ordered Sn<sub>0.3</sub>Ge<sub>0.5</sub>Si<sub>0.2</sub>O<sub>2</sub> (P2, monoclinic)
functional: r2SCAN with the gap of HSE06, with independent particles
largest principal static electronic refractive index n(0): 1.93
single-oscillator energy E<sub>0</sub>: 11.3 eV

(101) Au<sub>3</sub>Zr surface (Pmmn, orthorhombic)
functional: r2SCAN+rVV10
γ<sub>surf</sub>: 1.56 J/m²

TlCuO (P21/m)
functional: perturbation theory (r2SCAN+U)
electronic dielectric constant supplied to AMSET: 7.3

ZnFeO(PO4) (Cc), (20-1) surface
functional: r2SCAN+U
remark: may be polar
γ<sub>surf</sub>: 1.04 J/m²

Mg3HgAs16 (C2)
functional: DFT (r2SCAN)
shear modulus: 17 GPa
Young modulus: 46 GPa

FO<sub>7</sub>Ta<sub>3</sub> (Cmmm, orthorhombic)
functional: DFT (r2SCAN)
density ρ: 8.44 g/cm^3
E<sub>hull</sub> (compound itself excluded from the hull): -1 meV per atom
cohesive energy E<sub>c</sub>: 7.22 eV atom⁻¹

Cu<sub>9</sub>La<sub>2</sub>Mn<sub>3</sub>P<sub>7</sub> (P-6, hexagonal)
functional: DFT (r2SCAN)
remark: the magnetic order is undecided
maximum local magnetic moment: 3.97 Bohr magnetons
μ<sub>0M</sub>: 0.18 T
abs(P(E<sub>F</sub>)): 5 %
energy gain of the FM state over the most stable alternative spin configuration: -140 meV per magnetic atom

HfO<sub>4</sub>Sn (Pmmm, orthorhombic)
functional: Boltzmann equation in r2SCAN
Wigner coherence term as a fraction of the total lattice thermal conductivity at 300 K (r2SCAN, Boltzmann transport): 1.33 %
κ<sub>L</sub>,max/κ<sub>L</sub>,min at 300 K (r2SCAN, BTE): 1.81
lowest directional κ<sub>L</sub> at 300 K (r2SCAN): 20.5 W m⁻¹ K⁻¹
mean relative spectral width of the phonon modes at 300 K from Boltzmann transport theory at the r²SCAN level: 1.07 %
BTE-calculated mean phonon thermal conductivity κ<sub>ph</sub> at 300 K using the r²SCAN functional: 26.88 W m⁻¹ K⁻¹

K<sub>4</sub>Li<sub>2</sub>RbTe<sub>2</sub> (Pnma, orthorhombic), compare: mixture
functional: RPBE
GGA-RPBE energy gap: 0.00 eV

HO<sub>2</sub>Ru (Pmn2<sub>1</sub>, orthorhombic)
functional: DFT (r2SCAN)
volume: 8.4 Å^3/atom

La2CuSbS5 (Pnma)
functional: derived from perturbation theory for the dielectric response (r2SCAN)
greatest of the three principal refractive indices: 3.36
⟨Z*⟩(Sb): 5.55 e

Ti4GeSi3 (P21/m), (012) surface
functional: DFT (r2SCAN)
workfunction: 4.06 eV

Zr4Mo (I4/m)
functional: r2SCAN, from the optical spectrum
conduction-electron plasma energy: 4.21 eV

Li2BaY2Sc2Te6 (R-3m)
functional: DFT (r2SCAN)
red-green coordinate a* minus yellow-blue coordinate b*: 34

CsGaP<sub>2</sub> (Cmme, orthorhombic)
functional: DFT (r2SCAN)
lattice thermal conductivity along the a axis at 300 K from the Boltzmann transport equation with r2SCAN: 2.17 W m⁻¹ K⁻¹
κ<sub>ph</sub>(300 K) parallel to b from the Peierls–Boltzmann equation at the r²SCAN level: 2.41 W m⁻¹ K⁻¹
c-axis lattice thermal conductivity at 300 K from the Boltzmann transport equation with r2SCAN: 0.76 W m⁻¹ K⁻¹
phonon MFP at 50% of cumulative κ<sub>L</sub> at 300 K from the Boltzmann transport equation with r2SCAN: 12.6 nm
κ<sub>L</sub> (avg., isotopically pure, 300 K, r2SCAN-BTE): 1.78 W m⁻¹ K⁻¹
four-phonon scattering fraction for heat-carrying modes at 300 K from the Boltzmann transport equation with r2SCAN: 11.6 %

(101) As<sub>2</sub>Mg surface (I4<sub>1</sub>22, tetragonal)
functional: r2SCAN+rVV10
γ<sub>surf</sub>: 0.88 J/m²

Cl<sub>6</sub>Cs<sub>2</sub>HgSb (Fm-3m, cubic), wavelength: 633, thickness: 10
functional: r2SCAN+rVV10, from the optical spectrum
conduction-electron plasma energy: 2.55 eV

Hf<sub>3</sub>O<sub>30</sub>Pb<sub>10</sub>Sn<sub>7</sub> (R3, rhombohedral)
functional: r2SCAN+rVV10 with the gap of HSE06, with independent particles
film extinction coefficient at 193 nm: 1.34
refractive index n of the film at 193 nm: 2.87

Pt<sub>6</sub>Sb<sub>6</sub>Y<sub>2</sub>Zr<sub>3</sub> (Cm, monoclinic)
functional: r2SCAN with independent particles and HSE06's gap
polarization-dependent absorption edge shift: 0.10 eV
ion-clamped dielectric constant within the independent-particle approximation (IPA): 15.26
photovoltaic efficiency limit for an absorber thickness of 30 nm: 13.1 %
absorption coefficient at 589 nm: 22.36 per μm

Mg5Hg2Ga (I4/mcm)
functional: DFT (r2SCAN)
principal plasma energy ratio ħω_p,mid/ħω_p,max: 0.81
integrated solar absorptance A<sub>sol</sub> of an optically flat surface: 17 %
daylight transmittance at a film thickness of 10 nm: 18 %
plasmonic quality factor −ε<sub>1</sub>/ε<sub>2</sub> at 532 nm: 1.80
optical reflectance for 532 nm light: 82 %
reflectivity difference ΔR between polarisations at λ = 532 nm: 5 points

AsBaNaTe<sub>3</sub> (P-3, trigonal)
functional: r2SCAN+D3
density ρ: 4.83 g/cm^3
E<sub>hull</sub> (compound itself excluded from the hull): 73 meV per atom

P<sub>2</sub>Si<sub>2</sub>V<sub>5</sub> (Cmce, orthorhombic)
functional: DFT (PBEsol)
shear modulus: 63 GPa
Young modulus: 171 GPa

GaRu<sub>3</sub>Y<sub>3</sub> (Cmcm, orthorhombic)
functional: DFT (r2SCAN)
volume: 20.6 Å^3/atom

Au<sub>2</sub>BaSiTe<sub>4</sub> (I222, orthorhombic)
functional: r2SCAN+rVV10
compression modulus: 28 GPa

CuF<sub>4</sub>NO (P-1, triclinic)
functional: hybrid DFT (HSE06)
theoretical E<sub>g</sub> (direct): 3.55 eV

Be4TeO7 (P63mc), temperature: 300
functional: Boltzmann equation in r2SCAN
isotropic average of the lattice thermal conductivity at 300 K at the r2SCAN level: 56.55 W m⁻¹ K⁻¹
minimum over directions of the lattice thermal conductivity κ<sub>l</sub> at 300 K from r2SCAN Boltzmann transport: 51.05 W m⁻¹ K⁻¹
κ<sub>L</sub>,max/κ<sub>L</sub>,min at 300 K (r2SCAN, BTE): 1.16
mean relative phonon linewidth at 300 K (r2SCAN): 0.3 %
Wigner coherence term as a fraction of the total lattice thermal conductivity at 300 K (r2SCAN, Boltzmann transport): 0.58 %

(01-16) CaPd<sub>6</sub>Sb<sub>6</sub>Sr<sub>2</sub>Ti<sub>3</sub> surface (P-3m1, trigonal)
functional: DFT (r2SCAN)
γ<sub>surf</sub>: 0.82 J/m²

(111) Be<sub>2</sub>Fe<sub>3</sub>Si<sub>3</sub> surface (P4/mmm, tetragonal), non-spin-polarized
functional: DFT (PBEsol)
γ<sub>surf</sub>: 2.40 J/m²

BaZrTe3 (Pnma), temperature: 600, bands: hse06, carriers: electrons, doping: 19
functional: strained cells' stresses (r2SCAN+rVV10)
input longitudinal modulus for the AMSET calculation: 78 GPa

GeLiMg<sub>3</sub>Pd<sub>3</sub>Sb<sub>2</sub> (Imm2, orthorhombic)
functional: r2SCAN+rVV10
net magnetic moment μ: 0.00 Bohr magnetons per atom

CGaHg<sub>2</sub> (P2<sub>1</sub>/c, monoclinic)
functional: DFT (r2SCAN)
volume: 21.1 Å^3/atom

Ca<sub>3</sub>F<sub>4</sub>P<sub>2</sub> (C222<sub>1</sub>, orthorhombic)
functional: DFT (r2SCAN)
theoretical E<sub>g</sub> (direct): 1.19 eV